DFT results

Task: estimate the RPA@PBEsol result for TiVN2 (P4/mmm, tetragonal) (remark: doubtful: it includes the strain energy of another functional's geometry).
Answer: energy of mixing ΔE_mix (reference states: TiN and VN, both in space group Fm-3m) -2.176 meV per atom